DFT results

Te4O4Se3S [Cm] was studied in HSE06+D3, where its mean nearest-neighbour (NN) distance of selenium for a coordination number of 2 equals 2.609 Å and its mean nearest-neighbour (NN) distance of sulfur for a coordination number of 2 equals 2.474 Å.

Within DFT (LDA), MgCdZnSe3 [P3m1] (remark: doubtful: it includes the strain energy of another functional's geometry) is found to have a ΔEf of -0.78 eV per atom.

Phosphorus incorporated on the sulfur sublattice (site 1 of 3) in HfSnS3Se [Imm2] (1/12 substitution) was studied in DFT (r2SCAN), where its a-axis lattice constant equals 7.279 Å, its lattice parameter b equals 7.445 Å, its c lattice constant equals 10.92 Å, its mean dopant-site bond length (CN = 3) equals 2.626 Å and its ΔV_atom/V_atom equals 0.564 %.

Within hybrid DFT (HSE06), Y4Zn3Al (10-10) [R-3m] (t_film = 7.2 Å) (remark: doubtful: it includes the strain energy of another functional's geometry) is found to have a surface energy of 1.30 J/m².

Indium incorporated on the tin sublattice in CaLaPt4Sn2 [P-6m2] (1/8 substitution) was studied in hybrid DFT (HSE06), where its DOS near EF (about ±0.4 eV) equals 0.413 states/eV per atom.

Within MS2, InAl4P2As3 (100) [Imm2] (t_film = 6.0 Å) is found to have an ionisation energy of 5.21 eV.

Within DFT (r2SCAN), Rh5Cu (110) [C2/m] (t_film = 10.2 Å) is found to have a mean nearest-neighbor separation of 2.577 Å, a film thickness measured between the outermost atomic centers of 8.879 Å and a closest atom–atom distance of 2.531 Å.

Within AM05, zinc incorporated on the nickel sublattice in PdNi2S4 [I4_1/amd] (1/8 substitution) (remark: doubtful: it includes the strain energy of another functional's geometry) is found to have a substitution energy E_sub of 0.75 eV.

Within SOGGA, a neutral zinc antisite on the silicon site in Nb4ZnSi [P4/mcc] (24-site supercell) is found to have a DOS near EF (about ±0.4 eV) of 0.711 states/eV per atom.

A neutral Mg vacancy (next to 12 Co, 1 Mg and 3 Nb) in Mg3NbCo8 [P3m1] (36-atom cell, from the pure elements) was studied in DFT-PBEsol, where its defect formation energy equals 2.51 eV.

Ga3N2P (100) [Imm2] (t_film = 10.2 Å) was studied in DFT (r2SCAN), where its electron affinity (EA) equals 3.81 eV.

Within DFT (LDA), a neutral In vacancy (site 2 of 5) in In5GaP5Sb [Pmm2] (24-atom cell) (remark: doubtful) is found to have a net magnetic moment of the simulation cell (spin only) of 0.204 Bohr magnetons and a maximum atom-resolved spin moment of 0.034 Bohr magnetons.